Computed values

Formula & Space group & System & Theory & Remark & Result \\
\hline
m-ZrO2 & - & complex of the oxygen vacancy and a silicon-for-zirconium substitution, charge +2, at a 4-fold site of O and a 3-fold site of O, C1 symmetry & RPBE at r2SCAN's lattice & - & average distance between the defect Si atom and 4 neighboring O atoms 1.693 Å \\
amorphous mixed oxide of indium, gallium and zinc in the atomic proportions 10:1:1 & - & In atom (neighbours O at 2.11, 2.17, 2.21 and 2.43 Å; H at 1.74 Å; nearest metal Ga at 3.09 Å; 1.74 Å from the defect) at an O vacancy with one H 2.5 Å away (charge -1; as H on metal; the missing O was bonded to 3 In and 1 Ga; the metals nearest to the vacant site are Ga at 1.6 Å, In at 2.1 Å, In at 2.2 Å, In at 2.4 Å and In at 3.6 Å) & r2SCAN meta-GGA & such values missed their lab check, which had only other elements; a learned potential made the glass; the structure isn't a minimum in HSE06; metals trap two of the electrons, and in HSE06 such forms are almost never as stable as charge +1 & ¹¹⁵In C_Q -389 MHz; EFG tensor asymmetry 0.84 \\
reaction Si2H6* → 2 SiH3* on Ru/Si-terminated CsCl-type RuSi(110) precovered with 12.3 F per nm² & - & 0.97 nm² cell & rev-vdW-DF2 & not checked against measurements; the surface itself rearranges; the layer rearranges into a lower form than its reference; an adsorbed state may be short-lived; it may split as it lands; the layer has a lower arrangement that the search missed; may include a further rebuilding of the surface & reaction energy with each species adsorbed separately -0.54 eV \\
interstitial oxygen near the interface between amorphous HfO2 and the underlying amorphous In2O3 & - & 3.0 Å into the amorphous HfO2 from interface 2, bonded to 3 Hf + 1 O at charge 0, bonded to 3 Hf at charge -2 & r2SCAN meta-GGA & one site in one model; the same calculation in HSE06 missed its lab check & Hubbard U of the defect level, U_eff, with q = -1 as the middle charge state -0.35 eV \\
MoSe2 (2H polytype, P63/mmc) containing 3.2×10²⁰ P atoms per cm³ on 1% of its Se lattice sites & - & bulk layered crystal, periodic array of neutral dopants, at the undoped r2SCAN+rVV10 lattice, no spin-orbit coupling & r2SCAN on r2SCAN+rVV10 geometries & not checked against measurements & calculated undoped band-gap energy Eg0 0.998 eV \\
monoclinic (P21/c) ZrO2 with N on 1.56% of the anion sites and H on 1.56% of the anion sites & - & stress-free, Zr32O62NH cell & r2SCAN meta-GGA & not checked against measurements & E − E_Pca2_1 -57.5 meV per formula unit \\
monoclinic ZnGaInO4 & P2/m & tungsten-for-gallium substitution, Ga and Zn ordered in rows, charge +2, spin 1/2, about Cs symmetry, nucleus: In with 6 O at 2.12 to 2.29 Å, 3.69 Å from the atom with the most spin, mean of 2 alike & HSE06 hybrid DFT & sensitive to the k-mesh; the isotropic part lacks core polarization & ¹¹⁵In hyperfine A-tensor eigenvalue with the smallest absolute value 35.6 MHz; indium-115 hyperfine tensor eigenvalue with the second-largest absolute value 35.8 MHz; largest-magnitude principal value of the ¹¹⁵In hyperfine tensor 40.2 MHz \\
the reaction CCHCHCO* → CCHCHC* + O* on Pt(111) & - & - & optB88-vdW//rev-vdW-DF2 & not checked against measurements & reaction energy with each species adsorbed separately 1.03 eV \\
Si3H8(ads) → SiH3SiHSiH3(ads) + H(ads) on Si-terminated CoSi2(111), acac-precovered at 3.4 nm⁻² & - & 1.49 nm² cell, acac: acetylacetonate & harmonic transition-state theory on optB88-vdW//rev-vdW-DF2 & the same calculation in rev-vdW-DF2 missed its lab check on clean surfaces' barriers; the layer has a lower arrangement that the search missed; the barrier may be too high, as the path starts above the reactants' lowest state; the surface itself rearranges; the layer rearranges into a higher form than its reference, and a lower one may exist; the barrier may be too low, as DFT didn't follow the whole path & log10(kf/s⁻¹) at 200 °C -2.7; log10(kf/s⁻¹) at 300 °C -0.3; log10(kf/s⁻¹) at 400 °C 1.4; log10 of the unblocked reaction probability per gas-surface encounter at 300 °C (no blocking by the layer) -12.5 \\
the gas-phase dissociative ionization e⁻ + Zr(NMe2)3 → Zr(NMe2)2 + NMe2⁺ (rearranged) + 2 e⁻ & - & - & r2SCAN-D4//ωB97X-D3(BJ) & not checked against measurements; a ground state's spin is unsure & thermodynamic threshold (T = 0 K) 9.70 eV \\
Al(CH3)2Cl* → Al(CH3)2* + Cl* step on a θ-CuAl2(101) slab with mixed Al/Cu termination & - & - & harmonic transition-state theory on r2SCAN+rVV10//rev-vdW-DF2 & the same calculation in rev-vdW-DF2 missed its lab check on barriers & log10(kf/s⁻¹) at 200 °C 13.0; log10(kf/s⁻¹) at 300 °C 13.1; log10(kf/s⁻¹) at 400 °C 13.1; log10 of the site-normalized backward rate constant in s⁻¹ at unit coverages, 300 °C 12.8; log10 of the reaction probability per gas-surface collision at 300 °C 0.0 \\
AlN(10-10), with one OH on each top Al and one H on each top N & - & band of the bend of NH bonded to three Al (mixed with the Mo-O stretch of O bonded to Mo; the highest in wavenumber of 3 such; one mode per cell) at the reacting site after the step O-H* + MoO2Cl2 → O-MoO2Cl* + HCl, 0.9 nm² cell & rev-vdW-DF2 & not checked against measurements; the product may have lower forms & integrated IR absorption intensity per cell, polarised along the surface normal 0.1 km/mol \\
pristine (110) face of RuO2 & - & ordered monolayer of the alcohol C8H18O (R-OH → RO* + H*, R = octyl, H* on a surface anion) & r2SCAN+rVV10 on rev-vdW-DF2 geometries & not checked against measurements; r2SCAN+rVV10's magnetism here may be an artefact; a small difference, which magnifies errors; at one density or more, without spin, though the layer may be magnetic & reaction energy ΔEr per molecule inserted into the monolayer (from 2.55 to 3.40 molecules/nm², negative if downhill) -1.6 eV \\
Si0.5Ge0.5(100) with OH bonded to each dimer's Si and H bonded to its Ge, alternating from side to side along the dimer row & - & band of the symmetric Mo-O stretch of O bonded to Mo (one mode per cell) at the reacting site after the step O-H* + MoO2Cl2 → O-MoO2Cl* + HCl, 1.2 nm² cell & DFT (PBEsol) & not checked against measurements; one random arrangement of the alloy; the product may have lower forms; rough, from few k-points & integrated IR absorption intensity per cell, summed over both in-plane polarisations 240 km/mol \\
initially clean Si(111)-(2×2) adatom–rest-atom surface after adsorption of 7.8 Cl atoms per nm² & - & reaction 1/2 Cl2(g) → Cl(surface), 1.53 nm² cell & rev-vdW-DF2//r2SCAN+rVV10 & r2SCAN+rVV10 missed its lab check on metals; a rebuilt layer, which a real surface needn't reach & coverage-averaged reaction energy, 0 → this coverage -2.50 eV; average ΔE of reaction over the coverage range from 5.2 per nm² to the present coverage -2.42 eV \\
single cobalt adatom on Ru(0001) whose surface layer is a quarter Au & - & - & RPBE & not checked against measurements; the added element's arrangement is assumed & lowest-barrier direction's hop activation energy 0.792 eV \\
zinc-blende GaAs & F-43m & interstitial Ge, in the lowest form on its migration path & r2SCAN meta-GGA & this method missed its lab check & defect relaxation volume for q = 0 29.6 Å^3 \\
clean Ge(100)-p(2×2) with buckled dimers & - & band of the antisymmetric N-C stretch of CH3 bonded to N (mixed with the rock of CH3 bonded to N; the higher in wavenumber of 2 such; 4 modes per cell) at the reacting site after the step Hf(NMe2)4 → Hf(NMe2)3* + NMe2*, 1.3 nm² cell & DFT (PBEsol) & not checked against measurements; another conformer than in r2SCAN+rVV10; the product may have lower forms; rough, from few k-points & integrated IR absorption intensity per cell, summed over both in-plane polarisations 410 km/mol \\
zincite (ZnO) & - & complex of the oxygen vacancy and a sodium-for-zinc substitution, charge 0, spin 1/2, about Cs symmetry, nucleus: Na with 3 O at 2.16 to 2.18 Å, part of the defect, 3.27 Å from the atom with the most spin & r2SCAN on HSE06 geometries & this charge is never the stable one; the isotropic part lacks core polarization & isotropic hyperfine constant A_iso of ²³Na 36.6 MHz; anisotropic ²³Na hyperfine constant b (A∥ = a + 2b) 5.28 MHz \\
trigonal NbLiO3 & - & vanadium-for-niobium substitution & HSE06 hybrid DFT & less sure for a partly filled d or f shell; the host's gap is unsure; this method missed its lab check & (0/−1) charge transition level above the VBM 3.18 eV; (0/−1) charge transition level below the CBM 1.95 eV; (−1/−2) charge transition level above the VBM 3.49 eV; (−1/−2) charge transition level below the CBM 1.64 eV; (−2/−3) charge transition level above the VBM 4.63 eV; (−2/−3) charge transition level below the CBM 0.50 eV \\
β-Si3N4(0001) at a coverage of 6.0 F nm⁻² plus 6.0 NH nm⁻² & - & ligand transfer F* + AlCl2(CH3) → Cl* + AlFCl(CH3), which hands Cl to a top Si atom (originally bonded to 3 N and 1 F), 1.50 nm² cell & transition-state theory on ωB97M-V//r2SCAN+rVV10 with a CCSD(T) cluster correction & r2SCAN+rVV10 missed its lab check on barriers; a higher saddle may lie on the way; a lower path may exist & log10(rate/s⁻¹) per free site, from the gas at 1 Torr and 150 °C -9.1; log10(rate/s⁻¹) per free site, from the gas at 1 Torr and 250 °C -7.3; log10(rate/s⁻¹) per free site, from the gas at 1 Torr and 350 °C -6.1; base-10 logarithm of the forward rate constant in s⁻¹ at 150 °C, with the adsorbed state as the initial state -6.9; base-10 logarithm of the forward rate constant in s⁻¹ at 250 °C, with the adsorbed state as the initial state -3.2; base-10 logarithm of the forward rate constant in s⁻¹ at 350 °C, with the adsorbed state as the initial state -0.7 \\
CH3O* on hfac-precovered Rh(111) (1.3 hfac/nm²) & - & 1.57 nm² cell, hfac: hexafluoroacetylacetonate & r2SCAN+rVV10//rev-vdW-DF2 & the same calculation in rev-vdW-DF2 missed its lab check on clean surfaces; the slab's lower magnetic state isn't used; the clean surface's cell may differ in width & adsorption energy difference from the bare surface (positive if weaker) -0.15 eV \\
zinc-blende GaP & F-43m & Mg on Ga's site next to a vacancy of P, charge -3, spin 1/2, about Cs symmetry, nucleus: P with 4 Ga at 2.33 to 2.43 Å, 2.43 Å from the atom with the most spin, mean of 2 alike & DD-PBE0 on HSE06 geometries & - & atomic spin population (Voronoi partitioning) 0.029 electrons \\
gas-phase protolysis Ir(CH2CHCHCH2)Cp + HCOOH → Ir(CH2CHCHCH2)(HCOO) + CpH & - & - & ωB97X-D3(BJ) & - & r(Ir–C) of the reacting bond in the first reactant 2.19 Å; Ir–C Mayer bond order in the first reactant (reacting bond) 2.16; q(Ir) (Hirshfeld, reactant 1) 0.15 e; H–O bond length (reacting bond, second reactant) 0.97 Å; H-O Mayer BO (reacting bond, reactant 2) 0.95 \\
cassiterite (SnO2) & - & technetium-for-tin substitution, net spin 1 μB at charge +2 and 2 μB at charge +1 & HSE06 hybrid DFT & such values missed their lab check & 0 K emission peak width (FWHM) for capture of a CBM electron by the +2 charge state 0.49 eV \\
diffusion of tantalum in bulk copper & - & - & r2SCAN meta-GGA & this method missed its lab check & energy of substitutional Ta relative to the lowest-energy Ta configuration there 0.00 eV; excess energy of the Ta_Cu–V_Cu defect complex over the most favorable Ta state there 1.12 eV \\
borosilicate glass with an atomic ratio B:Si = 4:15 (modeled as Si30B8O72) & - & one HF molecule, at one cell's bottleneck, in a ring of 8 Si and 8 O atoms, centred 1.85 Å from the nearest atom of the undisturbed glass, closest contact H to O 1.63 Å & transition-state theory on r2SCAN+rVV10 & not checked against measurements; the glass is a bond-switching model; uncertain by an order of magnitude or more; a real film may be far more permeable & log₁₀[P/(mol m⁻¹ s⁻¹ Pa⁻¹)] (that cell, dilute gas, 200 °C) -15.2; log₁₀[P/(mol m⁻¹ s⁻¹ Pa⁻¹)] (that cell, dilute gas, 400 °C) -15.2; log₁₀[P/(mol m⁻¹ s⁻¹ Pa⁻¹)] (that cell, dilute gas, 900 °C) -15.0 \\
fragmentation of adsorbed CH3C(CH3)CH3 into adsorbed CH3C(CH2)CH3 and one hydrogen adatom on the Si-terminated (112) face of tetragonal WSi2 with silicon predeposited at an areal density of 14.5 atoms/nm² & - & 1.24 nm² cell & r2SCAN+rVV10//rev-vdW-DF2 & not checked against measurements; the surface itself rearranges; the layer rearranges into a lower form than its reference; an adsorbed state may be short-lived; the search may have missed a lower arrangement of the layer & reaction energy with each species adsorbed separately -0.54 eV \\
amorphous Ga2O3 & - & O atom (bonded to 3 Ga; 2.44 Å from the defect) at an O vacancy with one H 2.6 Å away (charge -1; as H on metal; the missing O was bonded to 4 Ga; the metals nearest to the vacant site are Ga at 1.5 Å, Ga at 1.8 Å, Ga at 2.3 Å, Ga at 2.3 Å and Ga at 3.3 Å) & LAK on r2SCAN geometries & such values missed their lab check; a learned potential made the glass; metals trap two of the electrons & nuclear quadrupole coupling constant C_Q of ¹⁷O 7.09 MHz \\
single adsorbed gold atom on (111)-oriented aluminum strained 3% in biaxial tension & - & - & transition-state theory on RPBE with r2SCAN+rVV10's prefactor & not checked against measurements; only a scale, as the barrier is under 3 kT & hop frequency per pathway in the easiest direction at 250 °C 1.3e+11 s⁻¹; hop frequency per pathway in the easiest direction at 400 °C 2.3e+11 s⁻¹ \\
AlF3/α-AlF3(01-12) with one AlF3 unit added & - & reaction Al(CF3COO)2* + F* → AlF(CF3COO)2(g) at the added Al atom (originally bonded to 5 F), 1.92 nm² cell & HSE06-D3(BJ)//r2SCAN+rVV10 & not checked against measurements & etch product desorption energy 4.00 eV \\
amorphous In2O3 & - & O atom (bonded to 3 In; to 4 In without the defect; 2.60 Å from the defect) at two interstitial H from a split H2 (charge 0; as one H on metal and a hydroxyl; the metals nearest to either H are In at 1.7 Å, In at 2.7 Å, In at 2.8 Å, In at 2.9 Å and In at 3.2 Å) & LAK on r2SCAN geometries & such values missed their lab check; a learned potential made the glass; includes a lasting rearrangement of the glass & nuclear quadrupole coupling constant C_Q of ¹⁷O -2.89 MHz \\